Computed values

| formula | space group | system | method | remark | result | experiment |
|---|---|---|---|---|---|---|
| brookite titanium dioxide (010) | Pbca | 4.6 Å thick | SCAN | - | IP 8.47 eV | TiO2 (phase not stated): ionisation energy = 7.3 eV |
| HfPtNiIn | - | (110)-cut slab, ~9 Å thick | r2SCAN | - | WF 4.24 eV | - |
| cubic double perovskite strontium aluminum niobate | - | Sr-site Ta, 1-in-8 replacement | HSE06 | - | calculated widest band gap in the vicinity of the Fermi level 2.446 eV; calculated HOMO-LUMO gap 1.760 eV; net magnetic moment of the simulation cell (spin only) 1 μ_B | - |
| SrAg₂Bi₂ (100) | P4/nmm | 7.1 Å thick | HSE06 | doubtful: it includes the strain energy of another functional's geometry | specific surface energy 0.53 J/m2 | - |
| BaScAu (100) | P4/nmm | 14.5 Å thick | HSE12s+SOC | - | WF 2.47 eV | - |
| Ti₃Ru₂ | P4/mmm | - | rMS-RPBEl | doubtful: it includes the strain energy of another functional's geometry | heat of formation -0.65 eV atom⁻¹ | - |
| Pd₂In | C2/m | neutral Pd vacancy (next to 6 In and 6 Pd), 36-atom supercell, Pd-rich conditions | PBEsol | - | formation energy 1.46 eV | - |
| Zr₃S₂Se₄ | R3 | - | r2SCAN+D3(BJ) | - | m_e* 0.58 m_e | - |
| AuAg₂Sn | P4/mmm | - | PBEsol | - | average DOS within approximately ±0.4 eV of the Fermi level 0.308 states/eV per atom | - |
| HfZr2TiSe8 | C2/m | - | rev-vdW-DF2 | - | average volume per atom 25.0 Å³/atom | - |
| V₂TiO₅ (001) | Cmcm | 4.9 Å thick | HSE06 | - | calculated bandgap 2.18 eV | - |
| Ba₂HfS₂Se₂ (001) | I4/mmm | 16.2 Å thick | HSE06 | - | calculated E_g^dir 1.500 eV | - |
| α-titanium | - | substitutional Mg, 1-in-36 replacement | BEEF-vdW | - | average DOS within approximately ±0.4 eV of the Fermi level 1.304 states/eV per atom | - |
| Fe₃Co₅ (112̄0) | P3m1 | 3.7 Å thick | PBEsol | - | average nearest-neighbour interatomic distance 2.360 angstrom; film thickness (nucleus to nucleus) 2.537 angstrom; minimum distance between any two atoms 2.314 angstrom | - |
| Mg₂AgInS₄ (010) | Cm | 4.1 Å thick | r2SCAN+D4 | - | electron affinity 3.69 eV | - |
| Mg₂Sn₅ | P4/mbm | - | HSE06 | doubtful | average DOS within approximately ±0.4 eV of the Fermi level 0.399 states/eV per atom | - |
| Pd₆BiO₈ | Fm3̄m | neutral O vacancy, relative to the pure elements, supercell of 30 atoms | HSE06 | doubtful: it includes the strain energy of another functional's geometry | formation energy 2.96 eV | - |
| Sc6RuGa2 | P-62m | (10-10) surface, 19.8 Å film | HSE06 | doubtful: it includes the strain energy of another functional's geometry | specific surface energy 1.37 J/m2 | - |
| In₃PAs₂ | I4̄m2 | - | PBEsol | - | minimum optical phonon frequency ω_min at the Γ point (imaginary modes negative) 48.91 cm⁻¹ | - |
| Zr₆NbRh₅ (001) | Immm | 20.6 Å thick | HSE06 | - | calculated bandgap 0.00 eV | - |
| Cd₈Mg₂SeSTe₈ | P1 | - | optPBE-vdW | - | calculated bandgap 0.80 eV | - |
| TbIr₂Si₂ | P4/nmm | - | optPBE-vdW | - | magnetization M 1.19 μB/atom | - |
| FeCo₂Ni₄ (112̄0) | R3m | 3.7 Å thick | MACE-MPA-0 (machine-learned potential) | - | specific surface energy 2.37 J/m2 | - |
| Ag2TlAsS4 | I222 | (010) surface, 10.2 Å film | SCAN+rVV10 | - | electron affinity 4.23 eV | - |